Calculated properties

| Compound | Space group | Theory | Result | measured |
|---|---|---|---|---|
| TbCuAsH | P4/nmm | r²SCAN | crystal density 8.41 g/cm³; energy relative to competing phases 31 meV atom⁻¹; total DOS at the Fermi energy 0.03 per eV per atom | - |
| Ca3Ga2Si2 | No. 71 | r²SCAN | crystal density 3.19 g/cm³; energy relative to competing phases -1 meV atom⁻¹; atomisation energy per atom 3.65 eV/atom; total DOS at the Fermi energy 0.24 per eV per atom | - |
| LiBaP | P-6m2 | r²SCAN | crystal density 3.81 g/cm³; energy relative to competing phases 39 meV atom⁻¹; atomisation energy per atom 3.40 eV/atom | - |
| CaPdIn2 | Cmcm | r2SCAN+rVV10 | crystal density 6.98 g/cm³; energy relative to competing phases -41 meV atom⁻¹; atomisation energy per atom 3.70 eV/atom; total DOS at the Fermi energy 0.39 per eV per atom | - |
| cubic scandium mononitride | - | r²SCAN | crystal density 4.30 g/cm³; atomisation energy per atom 6.58 eV/atom | density = 4.21 g/cm³ (cubic, theoretical (fully dense) density), cohesive energy = 6.7 eV per atom (rock-salt) |
| Bi3O2S3 | No. 139 | r²SCAN | crystal density 7.51 g/cm³; energy relative to competing phases 33 meV atom⁻¹; atomisation energy per atom 3.46 eV/atom | - |
| Nd2Ti2O5S2 | I4/mmm | r2SCAN+rVV10 | crystal density 5.13 g/cm³; energy relative to competing phases -25 meV atom⁻¹ | - |
| Ru2Ge3 | Pbcn | r²SCAN | crystal density 9.19 g/cm³; energy relative to competing phases -85 meV atom⁻¹; atomisation energy per atom 5.17 eV/atom | density = 9.23 g/cm³ (orthorhombic) |